Calculated properties

r2SCAN on r2SCAN+rVV10 geometries gives an O atom (in C4O4W; bonded to C and W) of the adsorbed product of the step W(CO)5* → W(CO)4* + CO* (earlier: W(CO)6 dissociates at its bond to CO) on bare (110)-oriented molybdenum surface (adsorbate coverage of 0.89 per nm²) (remark: the product may have lower forms) a Bader atomic charge q(O) in the electronic ground state of -1.13 e, an O Bader charge (core-hole state, incl. hole charge) of -0.74 e and an adsorbate's uptake of Bader electrons in response to core ionisation (overstates the charge transfer) of 0.98.
r2SCAN on r2SCAN+rVV10 geometries predicts that an O atom (bonded to C and Hf) of intact adsorbed Hf(OMe)4 on bare Ru(0001) (coverage 0.99 per nm²) (remark: the hole is probably overscreened in this small cell) has an O Bader charge (core-hole state, incl. hole charge) of -0.72 e and an adsorbate's uptake of Bader electrons in response to core ionisation (overstates the charge transfer) of 0.64.
DFT-r2SCAN gives Si replacing Al in rhombohedral LaAlO3 (#167) (charge +1, atom: O with 1 Si at 1.81 Å, 1 Al at 2.00 Å and 4 La at 2.54 to 2.86 Å, 1.8 Å from the defect) a ground-state q_Bader(O) of -1.56 e and a change in O Bader charge relative to the perfect crystal of -0.01 e.
r2SCAN on r2SCAN+rVV10 geometries predicts that a surface O atom (bonded to H and Zn, and to Al of the adsorbate; 0.7 Å above the adsorbate-free surface's top heavy atom) beside the adsorbed product of the step O-H* + AlCl3 → O-AlCl2* + HCl on hydroxylated wurtzite ZnO(0001) surface with 5.6 OH per nm² in bridge sites (adsorbate coverage of 0.92 per nm²) (remark: the slab has an unscreened polarization field; the product may have lower forms) has a Bader atomic charge q(O) in the electronic ground state of -1.43 e and an O Bader charge (core-hole state, incl. hole charge) of -0.86 e.